With SevenNet-l3i5+D3(BJ) (machine-learned potential), we obtain for SrZnC2O6 (R-3) a lowest zone-centre optic mode frequency (negative when imaginary) of 75.00 cm^-1. With DFT (r2SCAN), we obtain for GaAl3N4 (C2/m, #12) (under 12 GPa) a lowest zone-centre optic mode frequency (negative when imaginary) of 220.9 cm^-1, an average κL at 300 K of 38.91 W m-1 K-1 and a lattice thermal conductivity (κxx + κyy + κzz)/3 at 300 K with one isotope per element of 39.33 W m-1 K-1. With PET-OMAD-S (machine-learned potential), we obtain for BeZnS2 (I-42d, #122) a lowest zone-centre optic mode frequency (negative when imaginary) of 112.7 cm^-1, an average κL at 300 K of 21.35 W m-1 K-1, a κph(300 K) perpendicular to the c axis of 21.88 W m-1 K-1, a c-axis component of the lattice thermal conductivity tensor at 300 K of 20.30 W m-1 K-1 and a lattice thermal conductivity (κxx + κyy + κzz)/3 at 300 K with one isotope per element of 22.79 W m-1 K-1. Calculations on CdHg6S7 (R3m, #160) with DFT-PBEsol yield a lowest zone-centre optic mode frequency (negative when imaginary) of 15.94 cm^-1. Calculations on 2H-tungsten diselenide (P6_3/mmc, #194) ([11-20], [1-100] shear strain component = +2.4%) with r2SCAN+D3(BJ) yield a lowest zone-centre optic mode frequency (negative when imaginary) of 22.00 cm^-1. With DFT (r2SCAN), we obtain for Pd3In (Pm-3m, #221) a lowest zone-centre optic mode frequency (negative when imaginary) of 119.1 cm^-1. With SevenNet-l3i5 (machine-learned potential), we obtain for tungsten(VI) oxide (Pm-3m, #221) (biaxially strained by +2.4% in the (111) plane) a lowest zone-centre optic mode frequency (negative when imaginary) of -154.9 cm^-1. Calculations on ZnCrF6 (R-3, #148) with SevenNet-0 (machine-learned potential) yield a lowest zone-centre optic mode frequency (negative when imaginary) of 65.37 cm^-1. With DFT-PBEsol, we obtain for quicklime (Cmcm, #63) a lowest zone-centre optic mode frequency (negative when imaginary) of 74.98 cm^-1, a one-third of the trace of the high-frequency dielectric tensor of 3.692 and a static refractive index n(0) averaged over directions of 1.921. When CaO (Fm-3m) is measured, the refractive index is 1.838 (free lime in clinker). When CaO (rock-salt, Fm-3m) is measured, the electronic permittivity is 3.3. Calculations on V2PdCuS4 (P-3m1, #164) with DFT-PBEsol yield a lowest zone-centre optic mode frequency (negative when imaginary) of 42.73 cm^-1. Calculations on Mg4HgSe2Te3 (Imm2) (on the lattice of Mg4MnSe2Te3) with MACE-MPA-0 (machine-learned potential) yield a lowest zone-centre optic mode frequency (negative when imaginary) of 22.59 cm^-1. Calculations on V2Fe (P-3m1, #164) (under 5 GPa) with DFT-PBEsol yield a lowest zone-centre optic mode frequency (negative when imaginary) of 247.6 cm^-1.